Computed values

formula, symmetry, method, ΔEf [eV atom⁻¹]
tetragonal BaRh₂GaSn, "I4mm, tetragonal", DFT-r2SCAN, -0.7
LiSn2As3, Cc, r2SCAN+rVV10, -0.3
Rh4SnGe3, Pm, DFT-r2SCAN, -0.5
orthorhombic Ni₄AuZn₃, "Pmma, orthorhombic", DFT-r2SCAN, -0.1
tetragonal Pd₁₂Ga₃Sn, "P4/mmm, tetragonal", DFT-r2SCAN, -0.5
triclinic MgZn₆V₁₂O₂₄, "P1, triclinic", r2SCAN+U, -2.3
cubic Sc₄PdAg, "F-43m, cubic", DFT-r2SCAN, -0.4
rhombohedral Ca₃Pd₇Ga₂, "R-3m, rhombohedral", DFT-r2SCAN, -0.8
Y3CrB7, Cmcm, DFT-r2SCAN, -0.6
hexagonal SrPd₃CuB, "P6/mmm, hexagonal", DFT-r2SCAN, -0.5
hexagonal Hf₂ZrB₆, "P6/mmm, hexagonal", DFT-r2SCAN, -1.1
monoclinic Li₂CrO₃, "C2/c, monoclinic", r2SCAN+U, -2.2